Computed values

[r2SCAN with HSE06 band edges] orthorhombic BeZn2O3 (space group Imm2), point defect Zn_i (remark: further charges may be stable): number of unpaired electrons in the +2 charge state = 0.00, number of unpaired electrons in the +1 charge state = 1
[RPA+ on r2SCAN's orbitals] SiGe, interstitial H diffusion, ordered zinc-blende, 1- charge state: barrier to long-range migration in 3D = 0.89 eV